DFT results

Q: What does r²SCAN give for Rh3AgZn4 (P4/mmm, #123)?
A: The ħω_p is 5.38 eV, the rms band velocity at the Fermi level is 6.60 ×10⁵ m/s, the ρ·λ is 12.2 ×10⁻¹⁶ Ω m², the minimum plasma frequency is 4.36 eV, the plasma frequency along the direction where it is highest is 5.83 eV and the resistivity × MFP along the best axis is 10.0 ×10⁻¹⁶ Ω m².

Task: estimate the r²SCAN result for NiRh4In5 (P4/mmm, #123).
Answer: average Bader volume of Ni 13.9 Å³, average Bader volume of Rh 18.0 Å³ and average Bader volume of In 15.2 Å³

Task: estimate the r2SCAN+rVV10 result for Cs2RbPaS4 (P2/m).
Answer: m_e* 6.70 m_e

Task: estimate the r²SCAN result for AlSiO3 (P-31m, #162).
Answer: V_zz at the O nucleus 7.33 ×10²¹ V/m², (V_xx − V_yy)/V_zz at the O site 0.72, abs(C_Q) for O 4.54 MHz and highest ν_NQR(O) 1.26 MHz